Task: estimate the r2SCAN+SOC result for Nb4Ni4SiGe3 (space group I4mm, tetragonal) (uniaxially strained by +1.5% along [110]).
Answer: cell volume per atom 14.1 Å³ per atom

Task: estimate the r2SCAN result for BaNaAuF6 (space group C2, monoclinic).
Answer: heat of formation -2.51 eV/atom

Q: What does HSE06 give for MgHg4STe4 (space group I-4m2, tetragonal) (biaxially strained by +0.75% in the (001) plane)?
A: The calculated energy gap is 0.51 eV.

Q: What does Stillinger-Weber (force field) give for CdHg2Zn2Se5 (space group R3m, rhombohedral)?
A: The bulk modulus K is 58 GPa.

Task: estimate the HSE06 result for WC (space group Cmcm, orthorhombic) (cell parameters taken from WB).
Answer: calculated energy gap 0.00 eV
Experimentally, unstrained WC (P-6m2) has a band gap of 0 eV (a metal, no gap).

Task: estimate the MVS result for W2O2I5Br3 (space group P1, triclinic).
Answer: calculated energy gap 0.51 eV

Task: estimate the PBEsol result for Mg3CdTe3S (space group R3m, rhombohedral).
Answer: average electron effective mass 0.17 mₑ

Task: estimate the r2SCAN result for InGaSe2 (space group Cc, monoclinic).
Answer: mean Ga–neighbor distance (4 nearest neighbors) 2.421 Å

Q: What does r2SCAN give for Ba2AuIn3 (space group Cm, monoclinic) ((001) plane strained biaxially by +3%, remaining dimensions unchanged)?
A: The mean distance to the closest neighbouring atom is 3.189 Å, the shortest bond length from In to its first coordination sphere is 2.956 Å and the distance from indium to the furthest atom in its first coordination sphere is 3.356 Å.

Task: estimate the r2SCAN result for ZrCu3NiGa (space group R3m, rhombohedral) (remark: doubtful: the cell and its end members may not have kept one structure).
Answer: enthalpy of mixing ΔH_mix from the F-43m end members ZrNi4Ga and ZrCu4Ga -44.86 meV/atom

Task: estimate the r2SCAN result for CoPdAgIn (space group Pmmm, orthorhombic) (sheared by +1.5% between the [001] and [010] axes).
Answer: density of states within about 0.2 eV of the Fermi energy 0.383 states/eV per atom, Fermi velocity averaged over the Fermi surface 6.037 10⁵ m/s, spin polarization around the Fermi energy -6.52 %, largest single-site spin moment (m_max) 1.925 μ_B, E(ε) − E(0) 0.488 meV/atom and tangential stress 0.690 GPa

Q: What does r2SCAN give for Mo3IrPt2 (space group P4/mmm, tetragonal)?
A: The density ρ is 16.03 g cm⁻³, the mean distance to the closest neighbouring atom is 2.722 Å, the a is 2.722 Å, the unit-cell parameter c is 12.16 Å and the average distance from the Mo site to its 12 nearest neighbors is 2.772 Å.